1. indium arsenide [F-43m], under uniaxial tension along [211], all other stress components relaxed: r²SCAN interatomic distance of the most elongated In-As neighbor pair at 0% strain in tension 2.646 Å, interatomic distance of the most elongated In-As neighbor pair at 1% strain in tension 2.655 Å, interatomic distance of the most elongated In-As neighbor pair at 2.5% strain in tension 2.671 Å, interatomic distance of the most elongated In-As neighbor pair at 5% strain in tension 2.700 Å, interatomic distance of the most elongated In-As neighbor pair at 7.5% strain in tension 2.734 Å, interatomic distance of the most elongated In-As neighbor pair at 10% strain in tension 2.774 Å